Computed values

Compound & Symmetry & Case & Theory & Result \\
\hline
Co6Mg3AlSi2 & Immm & - & r2SCAN+rVV10 & volume 11.4 Å^3/atom \\
In4AlP4As & I-4m2 & (100) surface, 8.3 Å film & LDA & IP 5.27 eV \\
Ga6P4SbAs & C222 & neutral As_Ga defect (next to 4 P), 48-atom cell, from the pure elements & r2SCAN & defect formation energy 2.60 eV \\
CuSbS2 & P-1 & Ni_Cu defect (2-fold site), 1 in 8 & r2SCAN & cell parameter a 4.882 angstrom; b lattice parameter 6.340 angstrom; lattice parameter c 12.31 angstrom; average distance from the impurity site to the 2 nearest atoms 2.243 angstrom; relative variation of the volume per atom -1.624 % \\